Computed values

trigonal Cs3PaU2O9 (P-3m1) by DFT-r2SCAN -> V/N 17.0 Å^3/atom
ZrCuZn11 (C2/m) by DFT-r2SCAN -> V/N 14.3 Å^3/atom
tetragonal Ca2Zr2BiSb (P4mm) by r²SCAN+rVV10 -> V/N 27.0 Å^3/atom
orthorhombic ZrCrAl (Amm2) by DFT-r2SCAN -> V/N 17.6 Å^3/atom
tetragonal YMgGe (I4/mmm) by DFT-r2SCAN -> V/N 22.2 Å^3/atom
tetragonal Ca2ZnGa3Al4 (P-4m2) by DFT-r2SCAN -> V/N 19.7 Å^3/atom
orthorhombic CsZnPdF6 (Imma) by DFT-r2SCAN -> V/N 16.4 Å^3/atom
Ca4PS2Cl (I4/mmm) by DFT-r2SCAN -> V/N 23.9 Å^3/atom